{"formula": "rhombohedral bismuth ferrite", "sg": "R3m", "xc": "GW (G₀W₀@r2SCAN)", "calculated lowest direct bandgap [eV]": 2.84, "Z_VBM": 0.72, "renormalisation factor Z at the conduction-band minimum": 0.65}